Computed values

formula; space group; case; functional; remark; result
Ru₃Co; Imm2, #44; +3% strain along [010], no Poisson relaxation; PBE+rVV10L; -; "electronic density of states near the Fermi level (within about 0.2 eV) 1.129 states/eV per atom; mean Fermi velocity ⟨vF⟩ 3.787 10⁵ m/s; spin polarization P close to the Fermi level 3.12 %; maximum site-projected spin moment 0.764 Bohr magnetons; energy relative to the unstrained structure 19.03 meV per atom; uniaxial stress σ (positive in tension) 15.43 GPa"
YSc3GaN5; R3m; -; PET-MAD-S 1.6 (machine-learned potential); without LO-TO splitting; highest-frequency Γ mode without LO–TO splitting 671 cm-1